amorphous InGaZnO4 of low density (4.75 g/cm³), In atom (neighbours O at 2.02, 2.06, 2.07 and 2.11 Å; nearest metal Ga at 3.13 Å; 2.48 Å from the defect) at an O vacancy (charge +2; the missing O was bonded to 1 In and 2 Ga; nearest metals In at 2.5 Å, Ga at 2.6 Å, Ga at 2.8 Å, Zn at 3.3 Å and Zn at 3.3 Å) / LAK ΔSCF on r2SCAN geometries (remark: not checked against measurements; a learned potential made the glass; without the cell's charged background, about 0.2 eV higher per unit of positive charge) / ΔBE(In 3d) relative to the In mean in the defect-free film 0.82 eV